amorphous 3:1:1 indium-gallium-zinc oxide, In atom (bonded to 6 O at 2.10 to 2.44 Å), defect-free, quenched sample 1
functional: r2SCAN
remark: such values missed their lab check, which had only other elements; a learned potential made the glass
¹¹⁵In quadrupole coupling C_Q (eQV_zz/h): 120 MHz
quadrupole asymmetry parameter η: 0.53

InGaZnO₄ quenched into the amorphous state at 270 K ps⁻¹, In atom (with a share of the trapped electrons; neighbours O at 2.11, 2.14 and 2.37 Å; nearest metal In at 3.08 Å; 1.81 Å from the defect) at an O vacancy (charge 0; the missing O was bonded to 2 In and 1 Ga; nearest metals In at 1.7 Å, In at 1.8 Å, Ga at 2.4 Å, Ga at 3.5 Å and In at 3.7 Å)
functional: r2SCAN
remark: such values missed their lab check, which had only other elements; a learned potential made the glass; includes a lasting rearrangement of the glass
¹¹⁵In quadrupole coupling C_Q (eQV_zz/h): 384 MHz
quadrupole asymmetry parameter η: 0.54

amorphous 2:1:1 indium-gallium-zinc oxide, In atom (bonded to 5 O; 3.38 Å from the defect) at interstitial H (charge -1; as a hydroxyl; nearest metals In at 2.4 Å, In at 2.6 Å, Zn at 2.6 Å, In at 2.6 Å and In at 3.3 Å)
functional: LAK on r2SCAN geometries
remark: such values missed their lab check, which had only other elements; a learned potential made the glass; it may ionize in a larger cell; metals trap two of the electrons, and in HSE06 such forms are almost never as stable as charge +1
¹¹⁵In quadrupole coupling C_Q (eQV_zz/h): 195 MHz

amorphous indium-zinc oxide (1:1 In:Zn), In atom (neighbours O at 2.11, 2.16, 2.26, 2.30 and 2.38 Å; H at 1.86 Å; nearest metal Zn at 3.18 Å; 1.86 Å from the defect) at an O vacancy holding one H (charge +1; as H on metal; the missing O was bonded to 4 In; nearest metals In at 2.1 Å, In at 2.2 Å, In at 2.8 Å, Zn at 3.2 Å and In at 3.2 Å)
functional: HSE06 on r2SCAN geometries
remark: such values missed their lab check, which had only other elements; a learned potential made the glass; includes a lasting rearrangement of the glass
¹¹⁵In quadrupole coupling C_Q (eQV_zz/h): -259 MHz
quadrupole asymmetry parameter η: 0.80

amorphous 4:1:1 indium-gallium-zinc oxide, In atom (bonded to 5 O; 3.24 Å from the defect) at an O vacancy holding two H (charge +2; as one H on metal and a hydroxyl; the missing O was bonded to 2 In, 1 Ga and 1 Zn; nearest metals In at 1.6 Å, Ga at 2.4 Å, In at 2.5 Å, Zn at 2.8 Å and In at 3.7 Å)
functional: HSE06 on r2SCAN geometries
remark: such values missed their lab check, which had only other elements; a learned potential made the glass; the sign means little, as η is near 1
¹¹⁵In quadrupole coupling C_Q (eQV_zz/h): -227 MHz

amorphous indium-zinc oxide (2:1 In:Zn), In atom (bonded to 4 O and 1 H; to 5 O without the defect; 2.17 Å from the defect) at an O vacancy holding one H (charge +1; as H on metal; the missing O was bonded to 4 In; nearest metals In at 2.1 Å, In at 2.2 Å, In at 2.6 Å, In at 3.0 Å and In at 3.5 Å)
functional: LAK on r2SCAN geometries
remark: such values missed their lab check, which had only other elements; a learned potential made the glass
¹¹⁵In quadrupole coupling C_Q (eQV_zz/h): 147 MHz

amorphous indium-zinc oxide (1:5 In:Zn), In atom (bonded to 5 O; 3.80 Å from the defect) at an O vacancy holding one H (charge +1; as H on metal; the missing O was bonded to 3 In; nearest metals In at 2.1 Å, In at 2.2 Å, In at 2.9 Å, In at 3.5 Å and Zn at 3.6 Å)
functional: HSE06 on r2SCAN geometries
remark: such values missed their lab check, which had only other elements; a learned potential made the glass
¹¹⁵In quadrupole coupling C_Q (eQV_zz/h): -218 MHz

amorphous In2O3, In atom (bonded to 6 O at 2.08 to 2.38 Å), defect-free, quenched sample 3
functional: r2SCAN
remark: such values missed their lab check, which had only other elements; a learned potential made the glass
¹¹⁵In quadrupole coupling C_Q (eQV_zz/h): -122 MHz
quadrupole asymmetry parameter η: 0.56

amorphous In-Ga-Zn oxide (In:Ga:Zn = 5:1:6), In atom (bonded to 5 O; 3.98 Å from the defect) (the lower in coupling of 2 such) at an O vacancy holding two H (charge 0; as two H on metals; the missing O was bonded to 3 In; nearest metals In at 2.0 Å, In at 2.4 Å, In at 2.5 Å, In at 2.6 Å and In at 3.1 Å)
functional: LAK on r2SCAN geometries
remark: such values missed their lab check, which had only other elements; a learned potential made the glass; includes a lasting rearrangement of the glass
¹¹⁵In quadrupole coupling C_Q (eQV_zz/h): -169 MHz

amorphous indium-gallium oxide (3:1 In:Ga), In atom (bonded to 5 O at 2.13 to 2.20 Å), defect-free, quenched sample 1
functional: r2SCAN
remark: such values missed their lab check, which had only other elements; a learned potential made the glass
¹¹⁵In quadrupole coupling C_Q (eQV_zz/h): 163 MHz
quadrupole asymmetry parameter η: 0.62

amorphous 2:1:2 indium-gallium-zinc oxide, In atom (bonded to 5 O; 3.39 Å from the defect) at an O vacancy (charge +2; the missing O was bonded to 2 In, 1 Ga and 1 Zn; nearest metals Ga at 2.1 Å, Zn at 2.4 Å, In at 2.4 Å, In at 2.6 Å and Ga at 3.2 Å)
functional: HSE06 on r2SCAN geometries
remark: such values missed their lab check, which had only other elements; a learned potential made the glass
¹¹⁵In quadrupole coupling C_Q (eQV_zz/h): 178 MHz

amorphous 3:1:2 indium-gallium-zinc oxide, In atom (bonded to 6 O; to 5 O without the defect; 1.86 Å from the defect) at an O vacancy (charge +2; the missing O was bonded to 3 In and 1 Zn; nearest metals Zn at 1.9 Å, In at 1.9 Å, In at 2.6 Å, In at 2.9 Å and In at 3.0 Å)
functional: LAK on r2SCAN geometries
remark: such values missed their lab check, which had only other elements; a learned potential made the glass
¹¹⁵In quadrupole coupling C_Q (eQV_zz/h): 181 MHz

amorphous 2:2:1 indium-gallium-zinc oxide, In atom (bonded to 6 O; 3.88 Å from the defect) at interstitial H (charge -1; as H on metal; nearest metals Ga at 1.5 Å, Ga at 2.5 Å, In at 2.6 Å, In at 3.0 Å and In at 3.1 Å)
functional: r2SCAN
remark: such values missed their lab check, which had only other elements; a learned potential made the glass; usually not the lowest form at this charge; includes a lasting rearrangement of the glass
¹¹⁵In quadrupole coupling C_Q (eQV_zz/h): 198 MHz
quadrupole asymmetry parameter η: 0.67

amorphous 5:1:3 indium-gallium-zinc oxide, In atom (bonded to 6 O; 2.38 Å from the defect) at an O vacancy (charge +2; the missing O was bonded to 4 In; nearest metals In at 2.2 Å, In at 2.4 Å, In at 2.4 Å, In at 2.4 Å and Zn at 3.6 Å)
functional: HSE06 on r2SCAN geometries
remark: such values missed their lab check, which had only other elements; a learned potential made the glass
¹¹⁵In quadrupole coupling C_Q (eQV_zz/h): 189 MHz

amorphous 10:1:1 indium-gallium-zinc oxide, In atom (neighbours O at 2.08, 2.12, 2.18 and 2.31 Å; H at 1.80 Å; nearest metal In at 3.17 Å; 1.8 Å from the defect) at an O vacancy holding one H (charge -1; as H on metal; the missing O was bonded to 4 In; nearest metals In at 2.2 Å, In at 2.4 Å, In at 2.5 Å, In at 2.6 Å and In at 2.6 Å)
functional: HSE06 on r2SCAN geometries
remark: such values missed their lab check, which had only other elements; a learned potential made the glass; it may ionize in a larger cell; metals trap two of the electrons, and in HSE06 such forms are almost never as stable as charge +1
¹¹⁵In quadrupole coupling C_Q (eQV_zz/h): -223 MHz
quadrupole asymmetry parameter η: 0.15

amorphous In-Ga-Zn oxide (In:Ga:Zn = 1:1:2), In atom (bonded to 6 O; 3.49 Å from the defect) at an O vacancy (charge +2; the missing O was bonded to 2 Ga and 1 Zn; nearest metals Ga at 1.7 Å, Zn at 1.9 Å, Ga at 1.9 Å, Zn at 3.3 Å and In at 3.3 Å)
functional: HSE06 on r2SCAN geometries
remark: such values missed their lab check, which had only other elements; a learned potential made the glass; the structure isn't a minimum in HSE06; includes a lasting rearrangement of the glass
¹¹⁵In quadrupole coupling C_Q (eQV_zz/h): 142 MHz